gaseous MoF5(OtBu) by PBE0-D3(BJ) -> shortest Mo-F distance, centre to ligand 1.840 Å, r_max(Mo–F), central atom to ligand 1.850 Å, d_Mo-O (central atom-ligand bond) 1.779 Å, intrinsic atomic orbital (IAO) charge of the central Mo atom 2.24 e, net Bader charge on the Mo center 3.22 e
methylated amorphous SiO2 (a model of SiOCH), with 2.8 Si-CH3 and 1.4 OH per nm², bis(ethylcyclopentadienyl)ruthenium adsorbed on a full inhibitor layer of tris(dimethylamino)(methyl)silane (bound by SiMe(NMe2)3 + H* → SiC5H15N2* + C2H7N; 0.7 per nm²), 1.45 nm² cell by transition-state theory on rev-vdW-DF2//r2SCAN+rVV10 (remark: not checked against measurements; one patch of a glass that a learned potential made; the slab may have a lower form; with estimated vibrations) -> log10 of the first-order rate constant for molecular desorption in s⁻¹ at 150 °C 12.0